crystal	symmetry	system	observed	theory	remark	surface energy per unit area [J/m²]
Co1 Fe1 Mn1	I4mm	(100) surface plane, 7.0 Å thick	-	DFT (PBEsol)	-	2.8
Al2 Cu2 Ga1	P3m1	(11-20) surface plane, 8.2 Å thick	-	PET-OMat-S (machine-learned potential)	-	0.9
Mg1 S3 Zn2	P3m1	(11-20) surface plane, 7.7 Å thick	-	DFT (PBEsol)	-	0.5
Mn3 Sn1	P63/mmc	(0001) surface plane, 8.5 Å thick	-	RPBE	doubtful: it includes the strain energy of another functional's geometry	1.3
Co1 Fe1 Ni1	Imm2	(010) surface plane, 5.3 Å thick	-	SevenNet-0 (machine-learned potential)	-	2.2
Cd2 S2 Se1 Zn1	Imm2	(100) surface plane, 6.1 Å thick	-	DFT (PBEsol)	-	0.4
wurtzite ZnO	P63mc	(10-10) surface, 8.5 Å film	-	Tersoff (force field)	-	0.6
Co1 Mn1 Ni1 Pd1	Pmm2	(110) surface plane, 4.2 Å thick	-	DFT (PBEsol)	-	2.0
La1 O1 S1	Cmce	(110) surface plane, 8.0 Å thick	-	MACE-MPA-0+D3(BJ) (machine-learned potential)	-	1.2
Cd1 Hg1 Te3 Zn1	Imm2	(100) surface plane, 9.0 Å thick	-	DFT (PBEsol)	-	0.2
zinc-blende AlP	F-43m	(110) surface, 3.9 Å film	-	CHGNet 0.3.0 (machine-learned potential)	-	0.6
ordered AlP0.2As0.8	R3m	(11-20) surface plane, 4.0 Å thick	-	DFT (PBE)	-	0.6
In2CS	P3m1	(11-20) surface, 5.7 Å film	-	DFT (PBE)	-	0.8
Cd2 Mg1 S3	P3m1	(11-20) surface plane, 6.1 Å thick	-	SevenNet-0 (machine-learned potential)	-	0.5
rock salt HfC	Fm-3m	(001) surface plane, 4.6 Å thick	HfC (phase not stated): mean surface energy = 1.825 J/m² (1773 K, multiphase equilibrium)	rVV10	doubtful: it includes the strain energy of another functional's geometry	2.1
Hf1 N3 Nb1 Zr1	P3m1	(11-20) surface plane, 9.6 Å thick	-	MACE-MPA-0 (machine-learned potential)	-	2.2
Ge1 Mn1 Pd1	P-62m	(10-10) surface plane, 10.1 Å thick	-	DFT (PBEsol)	-	1.6
N1 Ta1	P-62m	(10-10) surface plane, 16.6 Å thick	-	PET-OMAD-S (machine-learned potential)	-	2.5
In1 Ni1 Pd1 Sb1	Pmn21	(100) surface plane, 5.5 Å thick	-	optB88-vdW	doubtful: it includes the strain energy of another functional's geometry	1.2
Cu3 In1 O2	R-3m	(0001) surface plane, 6.5 Å thick	-	PBE+U	doubtful: it includes the strain energy of another functional's geometry	0.2
C1 S1 Tl2 V1	P-6m2	(11-20) surface plane, 3.4 Å thick	-	PET-OMat-S (machine-learned potential)	-	0.5
NbW3	Cmmm	(010) surface, 9.0 Å film	-	WC	doubtful: it includes the strain energy of another functional's geometry	3.3
Mo1 Si6 W2	C222	(001) surface plane, 19.9 Å thick	-	DFT (PBE)	-	2.0
Mo1 N2 O2 Ti1	C2/m	(001) surface plane, 6.3 Å thick	-	r2SCAN meta-GGA	doubtful: it includes the strain energy of another functional's geometry	0.7